Computed values

According to PBEsol+DMFT, Bi<sub>2</sub>FeLa<sub>6</sub> in No. 189 (lattice parameters set to Y<sub>6</sub>FeBi<sub>2</sub> values) has a maximum dynamically screened moment of a d shell in the paramagnetic state of 0.573 μ_B, a largest instantaneous d-shell magnetic moment of 1.898 μ_B and a ratio of the quasiparticle effective mass to the band mass of 1.134.
At the PBEsol+DMFT level, Rh<sub>2</sub>CrTe<sub>4</sub> in No. 12 shows a maximum dynamically screened moment of a d shell in the paramagnetic state of 3.512 μ_B and a largest instantaneous d-shell magnetic moment of 3.726 μ_B.
At the PBEsol+DMFT level, cubic NbBaO<sub>3</sub> shows a maximum dynamically screened moment of a d shell in the paramagnetic state of 0.197 μ_B, a largest instantaneous d-shell magnetic moment of 1.489 μ_B and a ratio of the quasiparticle effective mass to the band mass of 1.242.
According to PBEsol+DMFT, ScBi<sub>2</sub>TiO<sub>6</sub> in No. 146 has a maximum dynamically screened moment of a d shell in the paramagnetic state of 0.267 μ_B, a largest instantaneous d-shell magnetic moment of 1.253 μ_B and a ratio of the quasiparticle effective mass to the band mass of 1.322.
At the PBEsol+DMFT level, CuPbOS in P4/nmm shows a maximum dynamically screened moment of a d shell in the paramagnetic state of 0.022 μ_B, a largest instantaneous d-shell magnetic moment of 0.426 μ_B and a ratio of the quasiparticle effective mass to the band mass of 1.010.
According to PBEsol+DMFT, Pd<sub>4</sub>Hf<sub>8</sub>As<sub>3</sub>P in No. 8 has a maximum dynamically screened moment of a d shell in the paramagnetic state of 0.020 μ_B, a largest instantaneous d-shell magnetic moment of 0.856 μ_B and a ratio of the quasiparticle effective mass to the band mass of 1.005.
At the PBEsol+DMFT level, Ni<sub>7</sub>Mo<sub>6</sub> in No. 166 (under uniaxial strain of +2% in the [1-100] direction) shows a maximum dynamically screened moment of a d shell in the paramagnetic state of 0.185 μ_B, a largest instantaneous d-shell magnetic moment of 1.804 μ_B and a ratio of the quasiparticle effective mass to the band mass of 1.357.
According to PBEsol+DMFT, palladium ditelluride in No. 164 ([0001], [1-100] shear strain component = +2.25%) has a maximum dynamically screened moment of a d shell in the paramagnetic state of 0.034 μ_B, a largest instantaneous d-shell magnetic moment of 0.816 μ_B and a ratio of the quasiparticle effective mass to the band mass of 1.018.
According to PBEsol+DMFT, Co<sub>4</sub>TiGe<sub>3</sub> in No. 139 (under biaxial strain of -1.2% in the (001) plane) has a maximum dynamically screened moment of a d shell in the paramagnetic state of 0.341 μ_B, a largest instantaneous d-shell magnetic moment of 1.578 μ_B and a ratio of the quasiparticle effective mass to the band mass of 1.587.
At the PBEsol+DMFT level, TiRhCoGe in R3m shows a maximum dynamically screened moment of a d shell in the paramagnetic state of 0.966 μ_B, a largest instantaneous d-shell magnetic moment of 1.557 μ_B and a ratio of the quasiparticle effective mass to the band mass of 2.653.
According to PBEsol+DMFT, Mn5FeCo4 in P4/mmm has a maximum dynamically screened moment of a d shell in the paramagnetic state of 3.120 μ_B and a largest instantaneous d-shell magnetic moment of 3.380 μ_B.
According to PBEsol+DMFT, CuRu<sub>4</sub> in No. 87 has a maximum dynamically screened moment of a d shell in the paramagnetic state of 0.213 μ_B, a largest instantaneous d-shell magnetic moment of 1.604 μ_B and a ratio of the quasiparticle effective mass to the band mass of 1.265.